{"compound": "Ni thermal ALD on the Ni(111) surface with Ni(acac)2 as the precursor and N2H4 as the co-reactant", "system": "doses: 10 Pa for 2 s then 100 Pa for 10 s, with 5 s purges, acac: acetylacetonate", "method": "a mean-field microkinetic model on optB88-vdW//rev-vdW-DF2 (worse than guessing on published processes)", "remark": "this model missed its lab check; the model has no sink for the precursor's carbon, so any that stays limits growth; no sign that the precursor is stable; saturation is unsure, as dense layers rebuild the surface", "highest temperature of the ALD window (scanned from 50 to 400 °C) [°C]": 400}